Calculated properties

Compound & System & Theory & Work function [eV] \\
\hline
NbRhAl$_2$ & slab model of the (110) surface, about 8 Å thick (on the ordered crystal's own axes) & HISS & 4.38 \\